First-principles data

With DFT (PBE), we obtain for the (11-20) face of titanium arsenide (P6$_{3}$/mmc) (slab thickness = 7.3 Å) an E$_{vac}$ − E$_{F}$ of 4.38 eV.
With MACE-MPA-0 (machine-learned potential), we obtain for a neutral missing tellurium atom in yttrium oxytelluride (I4/mmm) (25-atom simulation cell, with respect to the elemental phases) an energy of formation of 2.39 eV.
With r2SCAN+D4, we obtain for InGa3Al2N6 (Cm) a computed widest DOS gap near the Fermi level E$_{F}$ of 2.257 eV and a computed energy gap between occupied and unoccupied states of 2.257 eV.
With WC, we obtain for Cd substituting for Au (next to 4 Ag and 8 Cu) in Au2Ag3Cu3 (P4mm) (1 in 8) a mean density of states in a window of roughly ±0.4 eV centred on E$_{F}$ of 0.264 states/eV per atom.